Computed values

## Au2ZnGa8 in C2/m
DFT-r2SCAN results
nearest neighbours (Au–Ga): 2.59 Å
nearest neighbours (Au–Zn): 2.62 Å
nearest neighbours (Ga–Ga): 2.64 Å

## CoNiLa2O6 in P2_1/c, monoclinic
r2SCAN+U results
field gradient Vzz (La): -9.60 ×10²¹ V/m²
field gradient's asymmetry (La): 0.09
quadrupole coupling size (La): 47.8 MHz
highest NQR line (La): 10.2 MHz
field gradient Vzz (Ni): 0.17 ×10²¹ V/m²
field gradient's asymmetry (Ni): 0.99

## WFeNiIr in I-4m2
DFT-r2SCAN results
formation energy: -0.14 eV per atom

## BaB2S3O13 in Pnma, orthorhombic
DFT-r2SCAN results
electron mass (along c): 0.57 m_e
electron mass (along a): 0.60 m_e
electron mass (along b): 0.66 m_e

## In2Rh5Zr in I4/mmm, tetragonal
DFT-r2SCAN results
width of hyperbolic range: 0.00 eV
mean interband ε2 from 800 to 2500 nm: 55

## C12H18O2S in P-1
r2SCAN+rVV10 results
calculated band gap: 4.19 eV

## Ga3Cu4NiY2 in P-4m2, tetragonal
DFT-r2SCAN results
colour CIELAB (L*): 84
colour CIELAB (a*): -1
colour CIELAB (b*): 16
colour CIELAB (C*): 16

## SnRuLa in Pnma, orthorhombic
DFT-r2SCAN results
plasma frequency: 2.58 eV
rms Fermi velocity: 3.11 ×10⁵ m/s
resistivity times mean free path: 24.6 ×10⁻¹⁶ Ω m²
lowest plasma frequency: 2.16 eV
highest plasma frequency: 3.10 eV
resistivity times mean free path along best axis: 17.6 ×10⁻¹⁶ Ω m²